First-principles data

| Crystal | Theory | V_doped − V_undoped [Å3] | Residual energy E_res after removing the dopant [eV] | Magnitude of the irreversible volume change left after dopant removal [Å3] |
|---|---|---|---|---|
| Sn for Si in plane 2 (site 1, with 4 Si as neighbours) at a contact of amorphous Ti0.50Si0.50 on Si, sample 1 | r2SCAN | 7.61 | 0.00032 | 0.022 |
| Al_Si at the a-Co0.50Si0.50/Si contact (sample 1, plane 1, site 2, neighbours: 3 Co, 4 Si) | r2SCAN | -0.409 | -0.00017 | 0.025 |
| gallium impurity occupying silicon site 1 in plane 2, surrounded by 4 Si, at an amorphous Ti0.33Si0.67 contact on silicon (sample 2) | r2SCAN | 0.638 | 0.00015 | 0.46 |
| P for Ge in plane 3 (site 3, with 3 Ge and 1 Si as neighbours) at a contact of amorphous Ti0.33(Si,Ge)0.67 on Si0.5Ge0.5, sample 3 | r2SCAN | -3.53 | 0.00074 | 0.072 |
| B substituting for Si in the film (site 1, 3 Ti and 3 Si neighbors) of the amorphous Ti0.50Si0.50/Si contact (wide sample 6) | r2SCAN | -3.74 | -0.00082 | 0.063 |
| As_Ge substitutional defect with 5 Ti, 1 Ge and 1 Si neighbours in the a-Ti0.33(Si,Ge)0.67 contact layer on Si0.5Ge0.5 (site 5 of sample 2) | r2SCAN | 0.935 | 2e-05 | 0.038 |
| amorphous Ti0.33(Si,Ge)0.67 contact on Si0.5Ge0.5 (sample 2) with Al in place of the plane-1 Si atom at site 2 (adjacent to 1 Ti, 2 Ge and 2 Si) | r2SCAN | 3.32 | -6e-05 | 0.060 |
| Se replacing Si in atomic layer 4 of the interface between amorphous Ti0.50(Si,Ge)0.50 and Si0.5Ge0.5 (site 3, coordinated to 2 Ge and 2 Si, wide sample 3) | r2SCAN | 6.45 | 0.0015 | 0.22 |